DFT results

## Mn2Pt3 (I4/mmm)
r2SCAN meta-GGA results
remark: not the ground state
density of states N(E) averaged over approximately E_F ± 0.2 eV: 0.367 states/eV per atom
spin polarisation near the Fermi level: 4.52 %
maximum site-projected spin moment: 4.052 μ_B

## Zr5MnRh4 (P4/mmm)
DFT (PBEsol) results
remark: doubtful
density of states N(E) averaged over approximately E_F ± 0.2 eV: 0.765 states/eV per atom

## V2Os (P-3m1)
SOGGA11 results
density of states N(E) averaged over approximately E_F ± 0.2 eV: 0.695 states/eV per atom
Fermi velocity averaged over the Fermi surface: 4.407 10⁵ m/s

## Mn3CoNi4 (P4/mmm)
r2SCAN meta-GGA results
density of states N(E) averaged over approximately E_F ± 0.2 eV: 0.503 states/eV per atom
spin polarisation near the Fermi level: -44.17 %
maximum site-projected spin moment: 3.545 μ_B

## Pb2TiBiSe6 (R-3), -3% biaxial strain in the (0001) plane
r2SCAN meta-GGA results
density of states N(E) averaged over approximately E_F ± 0.2 eV: 0.432 states/eV per atom
elastic strain energy: 7.440 meV atom⁻¹
average in-plane stress (σ_xx + σ_yy)/2 (tensile > 0): -1.379 GPa

## Mo4Ag (I4/m)
r2SCAN meta-GGA results
density of states N(E) averaged over approximately E_F ± 0.2 eV: 0.903 states/eV per atom
G_Hill: 62.69 GPa
modulus of elasticity (Hill average): 172.0 GPa
elastic stiffness coefficient c11: 306.6 GPa
elastic stiffness coefficient c12: 167.9 GPa
elastic stiffness coefficient c13: 182.2 GPa

## HfZr2PtAu2Al3 (Amm2), -4.5% biaxial strain parallel to (001), zero out-of-plane strain
DFT (PBEsol) results
density of states N(E) averaged over approximately E_F ± 0.2 eV: 0.350 states/eV per atom
elastic strain energy: 93.76 meV atom⁻¹
average in-plane stress (σ_xx + σ_yy)/2 (tensile > 0): -20.51 GPa

## PtPdGeSi (Pm)
SCAN results
density of states N(E) averaged over approximately E_F ± 0.2 eV: 0.248 states/eV per atom

## V4Ta5 (I4/mmm), on the lattice of V4W5
r2SCAN meta-GGA results
density of states N(E) averaged over approximately E_F ± 0.2 eV: 1.285 states/eV per atom

## calcium metavanadate (P4/mmm)
DFT (PBEsol) results
density of states N(E) averaged over approximately E_F ± 0.2 eV: 0.141 states/eV per atom

## WCo2Zn (P4/mmm), biaxially strained by -1.6% in the (001) plane
HISS+SOC results
density of states N(E) averaged over approximately E_F ± 0.2 eV: 0.416 states/eV per atom
Fermi velocity averaged over the Fermi surface: 6.562 10⁵ m/s

## W2B3 (Imm2), biaxially strained by +0.5% in the (100) plane
LAK results
density of states N(E) averaged over approximately E_F ± 0.2 eV: 0.250 states/eV per atom